Simulation summary

compound  space group  theory  energy of formation [eV/atom]
Cu$_{2}$AgSbTe$_{4}$  I$\bar{4}$2m  SevenNet-l3i5 (machine-learned potential)  -0.08
InZnPd$_{2}$Pt$_{4}$Mg$_{8}$  P2/m  DFT-PBEsol  -0.62